Computed values

LAK on r2SCAN geometries predicts that an O atom (bonded to 2 Ga and 1 Zn; 3.36 Å from the defect) at interstitial H (charge -1; as a hydroxyl; nearest metals Ga at 2.3 Å, Zn at 2.4 Å, In at 2.6 Å, Zn at 2.9 Å and In at 3.0 Å) in amorphous InGaZnO₄ with a low mass density of 4.75 g cm⁻³ (remark: such values missed their lab check; a learned potential made the glass; metals trap two of the electrons, and in HSE06 such forms are almost never as stable as charge +1) has a ¹⁷O C_Q of 4.07 MHz.